crystal, case, theory, remark, result
amorphous oxide of Ga and Zn in the atomic ratio 1:2, "Zn atom (bonded to 4 O; 3.65 Å from the defect) at an O vacancy holding one H (charge +1; as H on metal; the missing O was bonded to 1 Ga and 2 Zn; nearest metals Ga at 1.8 Å, Zn at 1.9 Å, Zn at 2.4 Å, Zn at 3.3 Å and Zn at 3.4 Å)", LAK on r2SCAN geometries, "such values missed their lab check; a learned potential made the glass; the sign means little, as η is near 1", nuclear quadrupole coupling constant C_Q of ⁶⁷Zn 24.0 MHz
amorphous oxide of Ga and Zn in the atomic ratio 1:1, "Zn atom (bonded to 4 O; 3.36 Å from the defect) at interstitial H (charge +1; as a hydroxyl; nearest metals Ga at 2.4 Å, Zn at 2.6 Å, Ga at 3.2 Å, Zn at 3.4 Å and Zn at 3.6 Å)", LAK on r2SCAN geometries, such values missed their lab check; a learned potential made the glass; includes a lasting rearrangement of the glass, nuclear quadrupole coupling constant C_Q of ⁶⁷Zn 20.7 MHz
"amorphous multicomponent oxide with In, Ga and Zn cations in a mole ratio of 1:1:2", "Zn atom (bonded to 4 O; 3.48 Å from the defect) at interstitial H (charge -1; as a hydroxyl; nearest metals Zn at 2.4 Å, Zn at 2.4 Å, Zn at 2.5 Å, Zn at 2.8 Å and In at 2.9 Å)", r2SCAN, "such values missed their lab check; a learned potential made the glass; it may ionize in a larger cell; metals trap two of the electrons, and in HSE06 such forms are almost never as stable as charge +1; includes a lasting rearrangement of the glass", nuclear quadrupole coupling constant C_Q of ⁶⁷Zn -10.0 MHz; EFG tensor asymmetry 0.89
amorphous oxide of Ga and Zn in the atomic ratio 1:5, "Zn atom (bonded to 4 O; 3.94 Å from the defect) at an O vacancy (charge 0; the missing O was bonded to 1 Ga and 3 Zn; nearest metals Zn at 1.4 Å, Zn at 1.8 Å, Zn at 1.9 Å, Ga at 3.0 Å and Zn at 3.4 Å)", HSE06 on r2SCAN geometries, such values missed their lab check; a learned potential made the glass; includes a lasting rearrangement of the glass, nuclear quadrupole coupling constant C_Q of ⁶⁷Zn 19.0 MHz
amorphous oxide of In and Zn in the atomic ratio 1:2, "Zn atom (bonded to 3 O; to 4 O without the defect; 1.71 Å from the defect) at an O vacancy (charge 0; the missing O was bonded to 2 In and 2 Zn; nearest metals Zn at 1.7 Å, In at 2.1 Å, In at 2.1 Å, Zn at 2.7 Å and Zn at 3.3 Å)", LAK on r2SCAN geometries, such values missed their lab check; a learned potential made the glass; it may ionize in a larger cell, nuclear quadrupole coupling constant C_Q of ⁶⁷Zn 19.1 MHz
amorphous oxide of In and Zn in the atomic ratio 1:3, "Zn atom (bonded to 4 O; 3.79 Å from the defect) at an O vacancy holding one H (charge +1; as H on metal; the missing O was bonded to 1 In and 3 Zn; nearest metals Zn at 2.0 Å, Zn at 2.1 Å, In at 2.4 Å, Zn at 2.8 Å and Zn at 3.4 Å)", HSE06 on r2SCAN geometries, such values missed their lab check; a learned potential made the glass, nuclear quadrupole coupling constant C_Q of ⁶⁷Zn 23.7 MHz
amorphous In-Zn oxide (In:Zn = 2:1), "Zn atom (with a share of the trapped electrons; neighbours O at 1.98, 1.98 and 2.18 Å; nearest metal In at 2.58 Å; 1.77 Å from the defect) at an O vacancy (charge 0; the missing O was bonded to 3 In and 1 Zn; nearest metals Zn at 1.8 Å, In at 1.8 Å, In at 2.5 Å, In at 2.7 Å and Zn at 3.8 Å)", r2SCAN, "such values missed their lab check; a learned potential made the glass; the sign means little, as η is near 1", nuclear quadrupole coupling constant C_Q of ⁶⁷Zn 17.8 MHz; EFG tensor asymmetry 0.99
melt-quenched amorphous InGaZnO4 (quench rate 3 K/ps), "Zn atom (bonded to 4 O; to 5 O without the defect; 2.64 Å from the defect) at an O vacancy (charge +2; the missing O was bonded to 2 In and 1 Ga; nearest metals Ga at 2.3 Å, In at 2.5 Å, Zn at 2.6 Å, In at 2.9 Å and Zn at 3.2 Å)", LAK on r2SCAN geometries, such values missed their lab check; a learned potential made the glass; includes a lasting rearrangement of the glass, nuclear quadrupole coupling constant C_Q of ⁶⁷Zn 36.3 MHz
amorphous oxide of Ga and Zn in the atomic ratio 2:1, "Zn atom (bonded to 4 O; 3.49 Å from the defect) at interstitial H (charge -1; as H on metal; nearest metals Zn at 1.7 Å, Zn at 1.7 Å, Ga at 2.5 Å, Ga at 3.1 Å and Ga at 3.3 Å)", r2SCAN, "such values missed their lab check; a learned potential made the glass; usually not the lowest form at this charge; includes a lasting rearrangement of the glass; the sign means little, as η is near 1", nuclear quadrupole coupling constant C_Q of ⁶⁷Zn -13.7 MHz; EFG tensor asymmetry 0.97
amorphous In-Ga-Zn oxide (In:Ga:Zn = 1:3:6), "Zn atom (bonded to 4 O; 2.48 Å from the defect) at interstitial H (charge -1; as H on metal; nearest metals Zn at 1.7 Å, Ga at 1.7 Å, Zn at 2.5 Å, Zn at 2.9 Å and Zn at 3.1 Å)", HSE06 on r2SCAN geometries, such values missed their lab check; a learned potential made the glass; usually not the lowest form at this charge, nuclear quadrupole coupling constant C_Q of ⁶⁷Zn 20.0 MHz
"amorphous multicomponent oxide with In, Ga and Zn cations in a mole ratio of 2:1:3", "Zn atom (bonded to 4 O at 1.93 to 1.99 Å), defect-free, quenched sample 4", LAK on r2SCAN geometries, such values missed their lab check; a learned potential made the glass, nuclear quadrupole coupling constant C_Q of ⁶⁷Zn -10.0 MHz
"amorphous multicomponent oxide with In, Ga and Zn cations in a mole ratio of 4:1:1", "Zn atom (bonded to 4 O at 1.93 to 1.99 Å), defect-free, quenched sample 7", r2SCAN with semicore states, "such values missed their lab check; a learned potential made the glass; the sign means little, as η is near 1", nuclear quadrupole coupling constant C_Q of ⁶⁷Zn -16.1 MHz
amorphous In-Ga-Zn oxide (In:Ga:Zn = 1:3:2), "Zn atom (bonded to 5 O at 1.95 to 2.33 Å), defect-free, quenched sample 6", r2SCAN with semicore states, such values missed their lab check; a learned potential made the glass, nuclear quadrupole coupling constant C_Q of ⁶⁷Zn 21.9 MHz
amorphous oxide of In and Zn in the atomic ratio 5:1, "Zn atom (bonded to 4 O; 3.51 Å from the defect) at interstitial H (charge -1; as a hydroxyl; nearest metals Zn at 2.3 Å, Zn at 2.6 Å, In at 2.7 Å, In at 2.7 Å and In at 3.0 Å)", r2SCAN, "such values missed their lab check; a learned potential made the glass; it may ionize in a larger cell; metals trap two of the electrons, and in HSE06 such forms are almost never as stable as charge +1; includes a lasting rearrangement of the glass", nuclear quadrupole coupling constant C_Q of ⁶⁷Zn -22.9 MHz; EFG tensor asymmetry 0.55
amorphous oxide of In and Zn in the atomic ratio 1:5, "Zn atom (bonded to 3 O; to 4 O without the defect; 2.51 Å from the defect) at an O vacancy (charge 0; the missing O was bonded to 1 In and 3 Zn; nearest metals In at 2.1 Å, Zn at 2.2 Å, Zn at 2.5 Å, Zn at 2.7 Å and Zn at 3.1 Å)", LAK on r2SCAN geometries, such values missed their lab check; a learned potential made the glass; it may ionize in a larger cell, nuclear quadrupole coupling constant C_Q of ⁶⁷Zn 55.7 MHz
amorphous oxide of In and Zn in the atomic ratio 1:1, "Zn atom (with a share of the trapped electrons; neighbours O at 1.86, 1.99 and 2.01 Å; nearest metal In at 2.66 Å; 5.62 Å from the defect) at interstitial H (charge -1; as a hydroxyl; nearest metals In at 2.5 Å, In at 2.7 Å, In at 2.8 Å, In at 2.8 Å and In at 3.1 Å)", HSE06 on r2SCAN geometries, "such values missed their lab check; a learned potential made the glass; it may ionize in a larger cell; metals trap two of the electrons, and in HSE06 such forms are almost never as stable as charge +1", nuclear quadrupole coupling constant C_Q of ⁶⁷Zn -23.9 MHz; EFG tensor asymmetry 0.20
amorphous In-Ga-Zn oxide (In:Ga:Zn = 2:1:2), "Zn atom (neighbours O at 1.92, 2.00 and 2.02 Å; H at 1.63 Å; nearest metal In at 3.05 Å; 1.63 Å from the defect) at an O vacancy holding one H (charge +1; as H on metal; the missing O was bonded to 3 In and 1 Zn; nearest metals In at 1.8 Å, Zn at 2.0 Å, In at 2.2 Å, Ga at 3.5 Å and Zn at 3.7 Å)", HSE06 on r2SCAN geometries, such values missed their lab check; a learned potential made the glass; includes a lasting rearrangement of the glass, nuclear quadrupole coupling constant C_Q of ⁶⁷Zn 18.2 MHz; EFG tensor asymmetry 0.75
"amorphous multicomponent oxide with In, Ga and Zn cations in a mole ratio of 5:1:6", "Zn atom (bonded to 3 O and 1 H; to 4 O without the defect; 1.74 Å from the defect) at an O vacancy holding two H (charge +2; as one H on metal and a hydroxyl; the missing O was bonded to 4 Zn; nearest metals Zn at 1.9 Å, Zn at 1.9 Å, Zn at 2.0 Å, Zn at 2.0 Å and Ga at 3.6 Å)", r2SCAN, such values missed their lab check; a learned potential made the glass, nuclear quadrupole coupling constant C_Q of ⁶⁷Zn -20.8 MHz; EFG tensor asymmetry 0.26
"amorphous multicomponent oxide with In, Ga and Zn cations in a mole ratio of 1:4:1", "Zn atom (bonded to 4 O at 1.89 to 2.09 Å), defect-free, quenched sample 8", r2SCAN with semicore states, such values missed their lab check; a learned potential made the glass, nuclear quadrupole coupling constant C_Q of ⁶⁷Zn 23.9 MHz
amorphous In-Ga-Zn oxide (In:Ga:Zn = 2:3:1), "Zn atom (bonded to 5 O; 3.94 Å from the defect) at an O vacancy holding one H (charge +1; as H on metal; the missing O was bonded to 1 In, 2 Ga and 1 Zn; nearest metals Ga at 2.0 Å, Zn at 2.1 Å, In at 2.3 Å, Ga at 2.4 Å and Ga at 3.4 Å)", LAK on r2SCAN geometries, such values missed their lab check; a learned potential made the glass; includes a lasting rearrangement of the glass, nuclear quadrupole coupling constant C_Q of ⁶⁷Zn 20.7 MHz
amorphous In-Ga-Zn oxide (In:Ga:Zn = 1:1:4), "Zn atom (neighbours O at 1.92, 2.00 and 2.02 Å; H at 1.67 Å; nearest metal Zn at 2.86 Å; 1.67 Å from the defect) at interstitial H (charge -1; as H on metal; nearest metals Zn at 1.7 Å, In at 2.0 Å, Zn at 2.8 Å, In at 3.3 Å and Zn at 3.4 Å)", LAK on r2SCAN geometries, such values missed their lab check; a learned potential made the glass; usually not the lowest form at this charge, nuclear quadrupole coupling constant C_Q of ⁶⁷Zn 26.8 MHz; EFG tensor asymmetry 0.45